First-principles data

When O at the coincidence interface of Cu(111) with two sheets of 2H-MoS2 (Γ = 1/1.04 atoms/nm², 19:12 interface supercell, twisted by 6.6°, MoS2 lattice strained -0.2% and -0.2%) is calculated with rev-vdW-DF2 (remark: not checked against measurements; an idealized interface, with no sites tried inside the MoS2), the solute trapping energy at the most stable trap site relative to an interstitial site in bulk Cu, negative if trapped is -0.73 eV. We ran r2SCAN on C at the Cu(111)/Mo(110) coincidence interface (substituting for Cu on the interface plane, one solute atom per 1.11 nm², matched at 10:8 surface cells, rotated by 5.3°, Mo strained by 0.3% and -1.7%) (remark: not checked against measurements; an idealized interface, with no sites tried inside the Mo; the solute relaxes over 1 Å off that site) and found that its solute segregation energy, referenced to an interstitial site in bulk Cu (negative values favour segregation) is -1.10 eV. We ran PBEsol on interfacial H at coincident Cu(111)/w-AlN(000-1) (N-terminated) (Γ = 1/0.72 atoms/nm², 13:9 interface supercell, twisted by 13.9°, AlN lattice strained -2.2% and -2.2%) (remark: not checked against measurements; an idealized interface, with no sites tried inside the AlN; the cell's two interfaces act on each other across the thin layer) and found that its solute trapping energy at the most stable trap site relative to an interstitial site in bulk Cu, negative if trapped is -0.86 eV. We ran r2SCAN on B at the Cu(111)/Ta2N(0001) coincidence interface (trigonal Ta2N, Ta-terminated) (solute replacing Cu, d = 0.6 Å from the interface plane, solute density 1/0.72 nm⁻², coincidence cell 13:9, twist 13.9°, ε(Ta2N) = -1.2%, -1.2%) (remark: not checked against measurements; an idealized interface, with no sites tried inside the Ta2N) and found that its solute segregation energy, referenced to an interstitial site in bulk Cu (negative values favour segregation) is -1.16 eV.